- Pb<sub>2</sub>F<sub>2</sub>ClBr in P4mm, +3% uniaxial strain along [100], other dimensions held: optB86b-vdW conduction-band effective mass 0.46 mₑ